Formula; Case; Functional; Remark; Initial-state contribution to the O 1s binding energy shift from the average over O atoms in the defect-free film [eV]; Initial-state ΔBE(O 1s) vs. the same atom without the defect [eV]
amorphous phase of InGaZnO4 (270 K/ps quench); "O atom (bonded to 2 In and 1 Ga; 3.26 Å from the defect) at interstitial H (charge -1; as a hydroxyl; nearest metals Zn at 2.5 Å, In at 2.7 Å, Ga at 2.9 Å, In at 3.0 Å and In at 3.0 Å)"; r²SCAN; "not checked against measurements; a learned potential made the glass; it may ionize in a larger cell; metals trap two of the electrons, and in HSE06 such forms are almost never as stable as charge +1; without the cell's charged background, about 0.2 eV higher per unit of positive charge; with the core hole its sign may differ"; -0.34; -0.07